Computed values

Formula & Space group & Case & Method & Remark & Result \\
\hline
Si0.5Ge0.5(100)-2×1 with one Cl saturating the dangling bond of each dimer atom & - & etch step (*Ge)2SiCl2 + H(g) → (*Ge)SiHCl2 + *Ge• (H• breaking the Si-Ge back bond, from the Si side; once the site has reacted with 1 Cl2), initial-state bond distances from one Si at the site: 2.03 and 2.09 Å to Cl, 2.37 and 2.43 Å to Ge, with the 2.43 Å bond breaking, surface cell of 1.22 nm² & r2SCAN+rVV10 & includes the strain of a crowded layer; one random arrangement of the alloy; the saddle may be that of another motion & Si-H distance at the transition state (a bond that the reaction forms) 2.79 Å; Si-Ge distance at the transition state (a bond that the reaction breaks) 2.43 Å \\
polar o-HfO2 with 6.25% of the cations replaced by Y and 1.56% of the O sites left vacant as compensation & - & (111) epitaxial film, 0% biaxial strain, alloy modeled by one Hf30Y2O63 SQS, polarization reversal of 32 formula units along the lowest path found without constraints & HSE06 on r2SCAN+rVV10 geometries & - & computed band gap (at the transition state) 5.25 eV \\
rhombohedral LaAlO3 & R-3c & K migration by the interstitial mechanism, path: the lowest for long-range travel, charge +1 & r2SCAN & rough, as the host's stress is far from linear; a rival form or path lies close; not checked against measurements & migration volume (positive if pressure raises the barrier) 5.0 Å³; slope of the migration barrier with tensile biaxial strain in the (001) plane -91 meV/%; slope of the migration barrier with tensile strain under uniaxial stress along [100] (minimum over orientations) -217 meV/%; slope of the migration barrier with tensile strain under uniaxial stress along [100] (maximum over orientations) 98 meV/% \\
initially clean amorphous InGaZnO4 after adsorption of 6.0 HCl/nm² & - & 1.16 nm² surface cell & r2SCAN+rVV10 & a rebuilt layer, which a real surface needn't reach; from a provisional projection; one patch of a glass that a learned potential made & mean ICOHP of the intact back bonds to O after the modification (surface Ga bonded to 1 Cl of the added atoms) -6.13 eV \\
α-Ga2O3 (R-3c) with Ta on 3.12% of the Ga sites (1.3×10²¹ cm⁻³) & - & periodic array of neutral dopants, at the undoped r2SCAN lattice, site symmetry 1 & r2SCAN & not checked against measurements; another form is close in energy, and other methods may prefer it & mean linear lattice strain if the cell were freed 0.562 %; lattice strain along c if the cell were freed 0.518 %; lattice strain perpendicular to c if the cell were freed 0.584 %; linear lattice strain per dopant density 4.34 Å³; computed change in the band gap from the dopants' lattice strain alone -0.190 eV \\
pristine Rh(111) surface & - & reaction SiMe3* → SiMe2* + Me* (further dissociation; following SiMe3(NMe2) → SiMe3* + NMe2*; the grafted Si is bonded to one Rh of the surface), 0.99 nm² surface cell & rev-vdW-DF2//r2SCAN+rVV10 & not checked against measurements; its electronic state is in doubt; r2SCAN+rVV10's magnetism here may be an artefact & activation barrier 0.12 eV; reverse barrier 0.23 eV \\
bare (110) face of In0.5Ga0.5As & - & Xe atom (no bond to the surface) of reacted XeF2 (split into Xe (with no bond to the surface), F (on Ga) and F (on As)), 0.69 nm⁻² coverage & r2SCAN on r2SCAN+rVV10 geometries & the alloy is an ordered stand-in; other products may be lower & Bader charge of Xe (ground state) 0.03 e; Bader charge of Xe (with the core hole, counting its charge) 0.92 e; adsorbate's gain of Bader electrons with the core hole (which overstates the charge transfer) 0.14 \\
a-GaZnO (Ga:Zn = 1:5) & - & O atom (of a hydroxyl; neighbours Zn at 2.07 Å (which has 5 O), Zn at 2.07 Å (5 O), Zn at 2.11 Å (4 O); H at 0.969 Å; 0.97 Å from the defect) at interstitial H (charge -1; as a hydroxyl; nearest metals Zn at 2.4 Å, Zn at 2.5 Å, Zn at 2.6 Å, Zn at 2.6 Å and Zn at 2.8 Å) & HSE06 on r2SCAN geometries & such values missed their lab check; a learned potential made the glass; it may ionize in a larger cell; metals trap two of the electrons, and in HSE06 such forms are almost never as stable as charge +1; includes a lasting rearrangement of the glass & quadrupole coupling C_Q of ¹⁷O -6.12 MHz; field-gradient asymmetry η 0.38 \\
OH-terminated α-cristobalite SiO2(101) with 4.9 single Si-OH groups per nm² & - & band of the rock of CH3 bonded to Si (mixed with the antisymmetric Si-C stretch of CH3 bonded to Si; motion of the slab's own bonds; the 3rd highest in wavenumber of 3 such; 2 modes per cell) at the reacting site before the step O-SiMe3* + SiH(NMe2)3 → O-SiH(NMe2)2* + SiMe3(NMe2) (earlier: SiMe3(NMe2) binds at O-H and loses NMe2 as HNMe2), cell area 1.6 nm² & PBEsol & such values missed their lab check in r2SCAN+rVV10; less sure, as it couples to atoms that were held & harmonic wavenumber (intensity-weighted mean) 641 cm-1 \\
amorphous In-Ga-Zn oxide (In:Ga:Zn = 10:1:1) & - & 60 In atoms, defect-free, quenched sample 7 & r2SCAN & such values missed their lab check, which had only other elements; a learned potential made the glass & mean size of the quadrupole coupling C_Q of ¹¹⁵In (over all) 213 MHz; mean size of the quadrupole coupling C_Q of ¹¹⁵In (over the 31 bonded to 5 O) 217 MHz; mean size of the quadrupole coupling C_Q of ¹¹⁵In (over the 29 bonded to 6 O) 209 MHz \\
GaAs:Ca (F-43m, [Ca] = 1.4×10²¹ cm⁻³, 6.25% of the Ga sublattice) & - & non-SOC calculation, ordered array of neutral impurities, host at its undoped r2SCAN lattice constants & HSE06 on r2SCAN geometries & not checked against measurements & Fermi level below the valence band edge (undoped host with as many holes in jellium) 0.358 eV \\
ordered Hf0.5Zr0.5O2 & Pc, #7 & C–Sc complex (C_O–Sc_Hf), polar orthorhombic phase, Hf and Zr in alternate (001) planes, charge -1, on the O site with 2 Hf at 2.04 to 2.13 Å and 1 Zr at 2.17 Å, atom: Sc with 6 O at 2.07 to 2.27 Å and 1 C at 2.20 Å, part of the defect & r2SCAN & - & Bader charge of Sc (ground state) 2.01 e \\
the aqueous cleavage of the Si-N bond of SiF3-N(SiH3)2 (a cluster model of silicon nitride) by acid hydrolysis with H3O⁺ & - & 1 further explicit water, etchant at 1 mol/L, associative path & r2SCAN-D4/SMD//B3LYP-D4 & this method missed its lab check; with so few waters the separated reactants lie too high, so the etchant seems too reactive & Gibbs energy of the reactant complex relative to the separated reactants (25 °C) 31.7 kJ/mol; Gibbs energy of the first transition state relative to the separated reactants (Si-O forms, 25 °C) 93.0 kJ/mol; Gibbs energy of the first intermediate relative to the separated reactants (adduct, 25 °C) 82.2 kJ/mol; Gibbs energy of the second transition state relative to the separated reactants (H transfer, 25 °C) 86.0 kJ/mol; Gibbs energy of the second intermediate relative to the separated reactants (adduct, 25 °C) 39.2 kJ/mol; Gibbs energy of the third transition state relative to the separated reactants (Si-N breaks and H transfer, 25 °C) 56.4 kJ/mol \\
Cl substituting for Co at the coincidence interface of B20 CoSi(001) with TiN(001) & - & area per solute 0.77 nm², supercell with 4:9 surface cells, rotation angle 0°, in-plane strains in TiN of -2.4% and -2.4% & PBEsol & the same calculation in r2SCAN missed its lab check; an idealized interface, with no sites tried inside the TiN; the interface was relaxed in a higher electronic state & Rice-Wang change in the work of separation per solute atom (negative if embrittling) (solute on the CoSi fracture surface) -3.19 eV \\
MoOCl3 + BCl3 → Mo(BCl2O)Cl4 (addition, gas phase) & - & - & ωB97X-D3(BJ) & - & transition-state entropy at 298 K and 1 bar (relative to the separated reactants, doublet path, step 1 of 2) -184.6 J/(mol K); zero-point contribution to the transition-state enthalpy (relative to the separated reactants, doublet path, step 1 of 2) 1.7 kJ/mol \\
first intermediate in the aqueous cleavage of the Si-C bond of SiF3-CH=CH2 (a cluster model of a low-k film, as made or after a plasma) by OH⁻ & - & 3 further explicit waters, etchant at 1 mol/L, associative path; at this point: adduct & ωB97M-V/SMD//B3LYP-D4 & - & Si-C Wiberg bond order (bond to the leaving group) 0.75; intrinsic atomic orbital charge on the central Si 1.89 e; intrinsic atomic orbital charge on the leaving C -0.61 e; Si-O Wiberg bond order (new bond) 0.68 \\
AB-type thermal ALD of Ir on the Ir(100) surface (A = Ir(hfac)(CO)2, B = B2H6) & - & doses: 10 Pa for 2 s then 100 Pa for 10 s, with 5 s purges, hfac: hexafluoroacetylacetonate & a mean-field microkinetic model on RPBE//rev-vdW-DF2 (worse than guessing on published processes) & this model missed its lab check; the model has no sink for the precursor's carbon, so any that stays limits growth; saturation is unsure, as dense layers rebuild the surface; no growth of Ir, with solid B favoured; that may be false, as this functional puts deposition too far uphill & net Ir growth per cycle (200 °C) 0.00 atoms/nm²; net Ir growth per cycle (300 °C) 0.00 atoms/nm²; net Ir growth per cycle (400 °C) 0.00 atoms/nm² \\
(0001)-oriented β-Si3N4 with 6.0 NH2 and 6.0 NH surface species per nm² & - & band of the antisymmetric N-H stretch of weakly hydrogen-bonded NH2 bonded to Si (5 modes per cell) at the reacting site after the step N-H* + MoF6 → N-MoF5* + HF, cell area 1.5 nm² & r2SCAN+rVV10 & such values missed their lab check in r2SCAN+rVV10; other bonds also changed, which the equation doesn't show; the product may have lower forms & harmonic wavenumber (intensity-weighted mean) 3609 cm-1; harmonic wavenumber with D in place of H 2659 cm-1 \\
gallium and vanadium co-doped Hf0.5Zr0.5O2, antipolar orthorhombic phase (Pbca), at 9.38% and 9.38% of cation sites, respectively & - & fully relaxed Hf13Zr13Ga3V3O64 supercell, one special quasi-random structure & r2SCAN+rVV10 & - & mean Bader charge of Ga 2.02 e; mean Bader charge of Hf 2.73 e; mean Bader charge of Zr 2.69 e; mean Bader charge of V 2.33 e; mean Bader charge of O -1.30 e \\
a-InGaO (In:Ga = 2:1) & - & Ga atom (bonded to 4 O at 1.82 to 1.86 Å), defect-free, melt-quenched sample 6 & HSE06 on r2SCAN geometries & such values missed their lab check; a learned potential made the glass; the sign means little, as η is near 1 & quadrupole coupling C_Q of ⁷¹Ga -4.6 MHz \\
monoclinic HfO2 & P21/c & C on O's site next to Zr on Hf's site, charge +1, spin 1/2, on the O site with 3 Hf at a mean 2.08 Å, about C1 symmetry, nucleus: Hf with 7 O at 2.05 to 2.24 Å, 2.99 Å from the atom with the most spin & HSE06 & - & net spin on the atom (in its Voronoi cell) 0.009 electrons; net d spin on the atom (in its PAW sphere) 0.007 electrons \\
clean (110) facet of NiAl & - & ordered monolayer of the carboxylic acid C11H5F17O2 (R-COOH → RCOO* + ½ H2, R = 1H,1H,2H,2H-perfluorodecyl), coverage 3.46 molecules nm⁻², 2 per surface cell & BEEF-vdW on rev-vdW-DF2 geometries & not checked against measurements & reaction energy per molecule (from the uncoated surface and the gas, negative if favourable) -2.21 eV; work function of the uncoated surface 4.91 eV \\
near-interface H interstitial in SiO2/Si(111) & - & 2.0 Å into amorphous SiO2 from interface 1, bonded to 1 O at charge +1 and to 1 Si at charge -1, E_F at the Si VBM, H2 molecule reference & HSE06 & one site in one model; its depth differs with its charge; not checked against measurements & formation energy (charge -1) 2.12 eV \\
bare Mo(110) & - & loss peak (mostly the umbrella of CH3 bonded to O) in the infrared difference spectrum (after less before, reacting groups only, field normal to the surface, 20 cm-1 line width) of the step OMe* → O* + CH3* (earlier: OMe is adsorbed alone), 1.1 nm² cell & r2SCAN+rVV10 & such values missed their lab check in r2SCAN+rVV10; the product may have lower forms & harmonic wavenumber 1442 cm-1 \\
Ge at the (21-31) twin boundary in hcp Ru & - & one solute atom per 0.93 nm² & RPBE & the same calculation in r2SCAN missed its lab check & segregation energy from a substitutional site in bulk Ru (negative if bound) (most stable site) -0.98 eV \\
rhodium interstitial in amorphous Ge2As3Se5 & - & E_F = E_g/2 above the VBM & PBEsol on r2SCAN geometries & not checked against measurements; a learned potential made the glass; no lower charge was tried; the guest binds to a flaw of the glass in some cells & most stable charge state -1 e \\
monoclinic zirconia & - & F–Y complex (F_O–Y_Zr), charge +1, spin 1/2, on the O site with 3 Zr at a mean 2.09 Å, about C1 symmetry, nucleus: Zr with 7 O at 2.06 to 2.27 Å, 4.3 Å from the atom with the most spin & HSE06 & - & quadrupole coupling eQVzz/h of ⁹¹Zr -32.8 MHz; field-gradient asymmetry η 0.20; net spin on the atom (in its Voronoi cell) 0.000 electrons; net d spin on the atom (in its PAW sphere) -0.001 electrons \\
dissociation of adsorbed Al(N(CH3)2)F into adsorbed Al(N(CH3)2) and an adsorbed F atom on Al-terminated D023-ZrAl3(110) & - & - & r2SCAN+rVV10//rev-vdW-DF2 & the same calculation in rev-vdW-DF2 missed its lab check & activation barrier from the adsorbed reactant 0.81 eV \\
near-interface Si-O bond (regular, non-defective) in SiO2 on polar-face GaN & - & 1.3 Å into the amorphous SiO2 from interface 1, the Ga face, (0001), of GaN against SiO2, total charge 0, reaction: among the atoms of Si-O + HCl, a step that breaks O-H and forms O-H & r2SCAN+rVV10 & one path at one site in one model; a more direct path may be much lower; not checked against measurements & forward barrier 1.06 eV; reverse barrier 1.26 eV \\
aqueous PO(OH)2-OPO(OH)2 + HF2⁻ reaction (P–O cleavage, cluster model of phosphosilicate glass) & - & associative pathway, 3 additional explicit waters, etchant concentration 1 mol/L & ωB97M-V/SMD//B3LYP-D4 & this method missed its lab check & electronic energy of the first intermediate relative to the separated reactants (adduct) -62.4 kJ/mol \\
a-GaZnO (Ga:Zn = 2:1) & - & Ga atom (bonded to 4 O; 3.26 Å from the defect) at an O vacancy (charge +2; the missing O was bonded to 3 Ga; nearest metals Ga at 2.7 Å, Ga at 2.7 Å, Ga at 3.3 Å, Zn at 3.3 Å and Ga at 3.3 Å) & r2SCAN & such values missed their lab check; a learned potential made the glass & quadrupole coupling C_Q of ⁷¹Ga -30.5 MHz; field-gradient asymmetry η 0.41 \\
α-alumina & R-3c, #167 & substitutional Mn impurity at the Al site (Mn_Al), total magnetization (μB): 3 for q = +1, 4 for q = 0 & HSE06 & - & mass-weighted displacement ΔQ between the charge states (+1/0) 1.46 amu^½ Å; largest displacement of an atom between the charge states (+1/0) 0.18 Å \\